Simulation summary

Calculations on BaCa2ZnSi2O8 [P-3m1] with rigid-ion Morse (force field) yield a compression modulus of 105 GPa. With MACE-MPA-0 (machine-learned potential), we obtain for VAu6Li [P4/mmm] a compression modulus of 106 GPa.